Calculated properties

Si dangling bond (backed by two Si and one O) with B in place of the Si near the interface of HfO2 on Si(001), 0.6 Å deep in Si, interface 2, bottom Si(001)/HfO2 interface
functional: HSE06
remark: one site in one model; not checked against measurements
passivation reaction energy (negative if exothermic) exchanging atoms with α-rhombohedral B and Si (Fermi level at mid-gap of Si): -0.44 eV

a Si dangling bond (backed by three O) with B in place of the Si near the interface of SiO2 on Si(001), 3.1 Å into the amorphous SiO2 from interface 1
functional: r2SCAN
remark: one site in one model; not checked against measurements
passivation reaction energy (negative if exothermic) exchanging atoms with α-rhombohedral B and Si (Fermi level at mid-gap of Si): -1.13 eV

Si dangling bond (backed by two Ge and one Si) with B in place of the Si near the interface of HfO2/SiO2 on Si0.75Ge0.25(001) strained to Si, 0.6 Å into the Si0.75Ge0.25 from interface 4, lower (001) face of Si0.75Ge0.25 against SiO2
functional: HSE06
remark: one site in one model; not checked against measurements
passivation reaction energy (negative if exothermic) exchanging atoms with α-rhombohedral B and Si (Fermi level at mid-gap of Si0.75Ge0.25): 0.63 eV